- Cu (copper) [Fm-3m, No. 225], freestanding 1.14 nm (110) film, 9 layers of atoms, upper face decorated with ordered chlorine adatoms at an areal density of 5.5 nm⁻²: DFT (r2SCAN) adsorbate height h_Cl measured from the film's topmost atom 1.82 angstrom, shortest Cl–Cu adsorbate–substrate distance 2.22 angstrom